Computed values

L12 Fe<sub>3</sub>Ga
functional: r2SCAN
modulus of rigidity: 62 GPa
Young modulus: 166 GPa

Mg<sub>2</sub>HgZnS<sub>4</sub> [I-42m]
functional: HSE06
calculated bandgap: 2.83 eV

WS<sub>2</sub> [P6<sub>3</sub>/mmc]
functional: full matrix elements in PBEsol, on HSE06's bands
mobility of electrons from a full-matrix-element calculation: 360 cm² V⁻¹ s⁻¹
hole mobility calculated with full matrix elements: 1200 cm² V⁻¹ s⁻¹

Ba<sub>3</sub>Ti<sub>3</sub>O<sub>6</sub>(BO<sub>3</sub>)<sub>2</sub> [P31m]
functional: r2SCAN
modulus of rigidity: 48 GPa
Young modulus: 128 GPa

AsSe<sub>2</sub> [P2<sub>1</sub>], temperature: 600, bands: hse06, carriers: holes, doping: 19
functional: AMSET without the carriers' screening of phonons (r2SCAN's bands fitted to HSE06's, with spin-orbit coupling)
polar optical phonon (POP) fraction of intrinsic hole scattering at 600 K: 82 %
1/τ<sub>POP</sub> (holes, pure crystal, 600 K): 139.0 per ps
σ (p = 10¹⁹ cm⁻³, 600 K, AMSET): 13 S/cm
S (AMSET, p = 10¹⁹ cm⁻³, T = 600 K): 500 μV K⁻¹

BaCa<sub>2</sub>O<sub>3</sub> (10-12) surface [P-3m1]
functional: r2SCAN
ionization potential: 3.72 eV

Ca<sub>5</sub>Ga<sub>2</sub>As<sub>6</sub> (041) surface [Pbam]
functional: r2SCAN+rVV10
work function Φ: 4.16 eV

stannite Cu<sub>2</sub>ZnSiTe<sub>4</sub> [I-42m]
functional: r2SCAN+rVV10
min. optical phonon freq. (Γ point): 55 cm^-1
top of the phonon spectrum at Γ with the LO–TO correction applied: 358 cm^-1
Pekar factor 1/ε<sub>∞</sub> − 1/ε_0: 0.0110

Hf2Sb3Te [Pnnm]
functional: r2SCAN+rVV10
ratio of the second-largest to the largest principal plasma energy: 0.93
solar absorptance α<sub>s</sub> (flat surface): 48 %
daylight transmittance at a film thickness of 10 nm: 21 %
Q<sub>LSP</sub> (−ε′/ε″) at 633 nm: 0.00
reflectivity at 633 nm: 50 %
polarization-dependent reflectance difference (633 nm): 3 points

BaTi<sub>3</sub>Nb<sub>4</sub>O<sub>17</sub> [Cmcm]
functional: r2SCANh
calculated bandgap: 3.60 eV

Sc<sub>2</sub>PtGe [Amm2]
functional: r2SCAN
E<sub>f</sub>: -1.13 eV atom⁻¹

Li2MgCdP2 [I-42d]
functional: r2SCAN
ρ: 3.21 g/cc
formation energy with respect to competing phases: -1 meV/atom
cohesion energy: 2.85 eV atom⁻¹

CsGaSe<sub>3</sub> [P2<sub>1</sub>/c]
functional: Boltzmann equation in r2SCAN+rVV10
relative coherence contribution to the lattice thermal conductivity at room temperature (BTE, r2SCAN): 24.59 %
anisotropy factor κ<sub>lat</sub>(max)/κ<sub>lat</sub>(min) at room temperature from the BTE with the r2SCAN meta-GGA: 1.52
lattice contribution to the thermal conductivity along the least conducting axis at room temperature, calculated by solving the BTE with the r²SCAN functional: 0.31 W/m·K
⟨Γ/ω⟩ (phonon BTE, r2SCAN, 300 K): 4.10 %
directionally averaged lattice thermal conductivity κ<sub>L</sub> at room temperature from the r2SCAN phonon BTE: 0.38 W/m·K

AgIn [Pm-3m]
functional: r2SCAN
majority-minus-minority spin polarisation of the current: 0.00 %
minimum plasma frequency over all directions: 9.44 eV
highest Drude plasma frequency along any direction: 9.44 eV
ρλ product: 8.0 10⁻¹⁶ Ω m²
minimum ρλ over the transport axes: 8.0 10⁻¹⁶ Ω m²
ρ × λ (worst-case axis): 8.0 10⁻¹⁶ Ω m²

Ca<sub>2</sub>TaMoO<sub>6</sub> [P2<sub>1</sub>/c], temperature: 300, grain: 50
functional: r2SCAN+U
remark: without scattering by spins
lattice thermal conductivity along the most conductive direction at room temperature (BTE, r2SCAN+U): 6.76 W/m·K
orientation-averaged κ<sub>ph</sub> at room temperature with all elements monoisotopic (Boltzmann transport, r2SCAN with a Hubbard U correction): 6.44 W/m·K
r2SCAN+U phonon thermal conductivity in the a direction at room temperature from Boltzmann transport theory: 6.47 W/m·K
κ<sub>lat</sub>,b (300 K, BTE, r²SCAN+U): 6.13 W/m·K
c-axis lattice thermal conductivity at room temperature from the Boltzmann transport equation with r2SCAN+U: 6.65 W/m·K

Fe3GaSn2 [P6/mmm]
functional: r2SCAN, quasi-harmonic to first order
direction-averaged linear expansion coefficient α<sub>L</sub>(300 K) computed with the r2SCAN functional: 12.1 ×10⁻⁶ K⁻¹
r²SCAN mean coefficient of linear thermal expansion (CLTE) between 300 and 1000 K: 12.9 ×10⁻⁶ K⁻¹
r2SCAN Grüneisen parameter γ at room temperature: 1.65
constant-volume thermal pressure coefficient at room temperature from the r2SCAN functional: 3.77 MPa/K

KVTeO<sub>6</sub> [P-31c]
functional: r2SCAN
ρ: 3.88 g/cc
formation energy with respect to competing phases: 53 meV/atom
cohesion energy: 4.57 eV atom⁻¹

DyO(NO<sub>3</sub>) [Aem2], (100) face
functional: r2SCAN
remark: 4f levels left out
ionization potential: 8.30 eV

Ta<sub>3</sub>P [P4<sub>2</sub>/n]
functional: r2SCAN
incompressibility: 231 GPa

GdB (010) surface [Cmcm]
functional: r2SCAN
γ<sub>surf</sub>: 0.76 J/m2

Sc<sub>3</sub>In<sub>2</sub>Se<sub>6</sub> [C2/m]
functional: r2SCAN+rVV10
majority-minus-minority spin polarisation of the current: 0.00 %
r.m.s. velocity on the Fermi surface: 3.97 10⁵ m/s
minimum plasma frequency over all directions: 1.70 eV
ρλ product: 43.0 10⁻¹⁶ Ω m²
minimum ρλ over the transport axes: 31.4 10⁻¹⁶ Ω m²
ρ × λ (worst-case axis): 65.0 10⁻¹⁶ Ω m²

Bi<sub>2</sub>SiO<sub>5</sub> [Cmc2<sub>1</sub>]
functional: r2SCAN
ρ: 7.82 g/cc
formation energy with respect to competing phases: 11 meV/atom
cohesion energy: 4.91 eV atom⁻¹

Ti3SnC2 MAX phase [P63/mmc], (0001) surface
functional: r2SCAN
γ<sub>surf</sub>: 1.80 J/m2

Cu<sub>2</sub>ZnSnSe<sub>2</sub>S<sub>2</sub> [Pmn2<sub>1</sub>]
functional: HSE06
calculated minimum direct band gap: 1.05 eV

NaInS<sub>2</sub> [R-3m]
functional: Boltzmann equation in r2SCAN
relative coherence contribution to the lattice thermal conductivity at room temperature (BTE, r2SCAN): 5.91 %
anisotropy factor κ<sub>lat</sub>(max)/κ<sub>lat</sub>(min) at room temperature from the BTE with the r2SCAN meta-GGA: 1.78
lattice contribution to the thermal conductivity along the least conducting axis at room temperature, calculated by solving the BTE with the r²SCAN functional: 1.89 W/m·K
average frequency-normalised phonon broadening at room temperature at the r2SCAN level: 3.7 %
directionally averaged lattice thermal conductivity κ<sub>L</sub> at room temperature from the r2SCAN phonon BTE: 2.87 W/m·K

Sr3TiRuO7 [I4mm]
functional: r2SCAN+U, with independent particles
extinction coefficient κ of the film at a wavelength of 248 nm: 0.95
thin-film refractive index (n) at λ = 248 nm: 2.20

Cu<sub>2</sub>Al (103) surface [I4/mmm]
functional: r2SCAN
γ<sub>surf</sub>: 1.59 J/m2

NdCdGa [P6<sub>3</sub>mc]
functional: r2SCAN
modulus of rigidity: 47 GPa
Young modulus: 114 GPa

Cu<sub>2</sub>B<sub>2</sub>Se<sub>3</sub>S [C2]
functional: an optimally tuned hybrid (PBE-based)
SR exact-exchange weight from optimal tuning: 25.5 %
Wannier spread Ω of the orbital used for tuning: 4.04 Å²

Pb<sub>2</sub>TeBr<sub>2</sub> [P-3m1]
functional: HSEsol
high-frequency dielectric constant: 7.28
minimum optical vibrational frequency: 41 cm^-1
maximum vibrational wavenumber: 137.3 cm^-1

Zr4C3N [R-3m], spin-orbit: if heavy
functional: r2SCAN
r2SCAN square-wire resistivity ρ (w = 8 nm, T = 300 K, any SOC correction included): 33.7 uOhm cm

In2Te2S [Imm2]
functional: strained cells' stresses (r2SCAN+rVV10)
longitudinal modulus M passed to AMSET: 44 GPa